ScAl in Pm-3m, free-standing 1.18 nm thick (100) film, 7 atomic layers, both faces Al-terminated
functional: RPBE on rescaled r2SCAN geometries
density of states at the Fermi level: 0.356 states/(eV atom)

a-In-Ga-O (cation ratio In:Ga = 2:1), O atom (bonded to 3 In and 1 Ga; 3.66 Å from the defect) at interstitial H (charge +1; as a hydroxyl; nearest metals In at 2.3 Å, In at 2.6 Å, In at 2.7 Å, In at 2.7 Å and Ga at 3.0 Å)
functional: DFT-r2SCAN
remark: not checked against measurements; a learned potential made the glass; without the cell's charged background, about 0.2 eV higher per unit of positive charge; with the core hole its sign may differ
initial-state O 1s binding-energy shift (relative to its element's mean in the defect-free film): -0.07 eV
initial-state O 1s binding-energy shift (relative to the same atom without the defect): -0.02 eV

amorphous In-Ga-Zn-O (In:Ga:Zn = 2:1:3), Zn atom (bonded to 4 O; 2.64 Å from the defect) at interstitial H (charge -1; as a hydroxyl; nearest metals Zn at 2.5 Å, In at 2.5 Å, Zn at 2.5 Å, Zn at 2.6 Å and In at 2.7 Å)
functional: HSE06 on r2SCAN geometries
remark: such values missed their lab check; a learned potential made the glass; it may ionize in a larger cell; metals trap two of the electrons, and in HSE06 such forms are almost never as stable as charge +1
quadrupole coupling C_Q of ⁶⁷Zn: 18.5 MHz

amorphous Si3N4 with 4.3 NH2 and 4.3 NH per nm², etch step (*N)SiF3 + HF(g) + HF(g) → *NH + HF(g) + SiF4(g) (HF breaking the last Si-N back bond, with a second HF as the proton's relay; once the site has reacted with 2 HF), at a site where one Si atom starts bonded to F at 1.58, F at 1.58, F at 1.58, N at 1.67 Å, 1.16 nm² cell
functional: transition-state theory on ωB97M-V//r2SCAN+rVV10
remark: r2SCAN+rVV10 missed its lab check on barriers; a higher saddle may lie on the way; its edge-sharing tetrahedra may be unusually reactive; one patch of a glass that a learned potential made; one site of one small amorphous model; the products lie above the transition state; the surface is metastable, as it has a lower form
log10 of the rate constant of crossing the barrier in s⁻¹ (from the adsorbed state, 25 °C): -11.5
log10 of the rate constant of crossing the barrier in s⁻¹ (from the adsorbed state, 250 °C): -1.5
log10 of the rate constant of crossing the barrier in s⁻¹ (from the adsorbed state, 600 °C): 3.8